Simulation summary

With hybrid DFT (HSE06), we obtain for a Cr interstitial defect in zinc blende aluminum arsenide in F-43m, #216 a distance from the Cr atom to its nearest neighbour, As (charge +2) of 2.48 Å.
With hybrid DFT (HSE06), we obtain for a Cr-on-B substitution in cubic boron arsenide a distance from the Cr atom to its nearest neighbour, As (charge +1) of 2.28 Å, a displacement of the Cr atom from the lattice site (charge +1) of 0.17 Å, a distance from the Cr atom to its nearest neighbour, As (charge 0) of 2.28 Å, a displacement of the Cr atom from the lattice site (charge 0) of 0.12 Å, a distance from the Cr atom to its nearest neighbour, As (charge -1) of 2.29 Å and a displacement of the Cr atom from the lattice site (charge -1) of 0.10 Å.